| Crystal | Space group | System | Theory | Remark | Result | expt. |
|---|---|---|---|---|---|---|
| Mn2PBr | P3m1 | on the lattice of Mn2PI | r2SCAN | - | net spin moment 0.0 μ_B/atom | - |
| tetragonal CaNi2Nb2O7 | #139 | - | PBE+U | - | lattice constant a 3.981 Å; length of lattice vector c 19.07 Å | - |
| hexagonal indium nitride | #194 | - | LDA | - | Hill shear modulus 43.94 GPa; VRH Young's modulus 121.6 GPa; energy relative to wurtzite 316.9 meV per atom; VRH Poisson's ratio 0.383 | - |
| tetragonal SrCaSn2O6 | #123 | - | PBEsol | - | lattice constant a 4.035 Å; length of lattice vector c 8.068 Å; mass per unit volume 5.829 g/cc; avg. NN distance rNN 2.179 Å | - |
| Cd4Se2STe | Pmm2 | +3% uniaxial strain along [100], other dimensions held | PBE | doubtful | reciprocal of the direction-averaged inverse hole effective mass 0.150 m_0 | - |
| orthorhombic ordered Ga0.8Al0.2As | #44 | +2.25% [010] uniaxial strain | r2SCAN | - | volume per atom 23 Å3/atom | - |
| hexagonal ReSTe | #187 | - | PBE+D3(BJ) | - | elastic stiffness constant C33 68.93 GPa; elastic stiffness constant C44 26.06 GPa | - |
| SnPtS4 | - | 2D sheet | HSE06@PBE | - | electron affinity χ 4.6 eV | - |
| SnSi5 | P3m1 | - | HSE06 | - | calculated electronic band gap 0.6 eV | - |
| tetragonal Fe2Ru2Ni | #107 | - | PET-OMat-S (machine-learned potential) | - | Hill shear modulus 62.92 GPa; VRH Young's modulus 163.3 GPa; elastic stiffness constant C11 275.9 GPa; elastic stiffness constant C12 32.04 GPa; elastic stiffness constant C13 114.6 GPa; elastic stiffness constant C33 149.1 GPa | - |
| tetragonal barium oxide | #129 | - | HSE06 | - | calculated direct band gap 4.934 eV | BaO (NaCl type, Fm-3m): smallest direct gap = 3.98 eV (single crystal, 2 K, direct gap at X point) |
| cubic perovskite calcium titanate | - | pressure: 2.5 GPa | PBEsol | - | longitudinal acoustic velocity (polycrystalline average) 9.358 km s⁻¹; vt (polycrystal) 5.332 km s⁻¹; ΘD (elastic) 788.2 K | CaTiO3 (Pnma) at ambient pressure: Debye temperature = 750 K; CaTiO3 (perovskite, Pnma): longitudinal speed of sound = 8.84 km/s (isotropic aggregate), transverse speed of sound = 5.07 km/s (isotropic aggregate) |
| hexagonal SnMoS2Se2 | #187 | biaxial ε∥ = +3%, (0001) plane | LDA | - | calculated electronic band gap 0.0 eV | - |
| Ge2ZrSiO6 | Pmm2 | - | SevenNet-0 (machine-learned potential) | without LO-TO splitting | highest Γ-point phonon frequency 1001 cm-1 | - |
| hexagonal LaAg2 | #191 | - | PBEsol | - | near-Fermi-level density of states (DOS, window half-width ≈ 0.2 eV) 0.904 states/eV per atom; mean carrier speed at the Fermi energy 4.056 10⁵ m/s | - |
| orthorhombic Ti2NbN3 | #71 | +0.75% [100] uniaxial strain | PBE | - | largest Ti–ligand distance in the first coordination shell 2.155 Å; mean transverse strain ε_trans -0.210 % | - |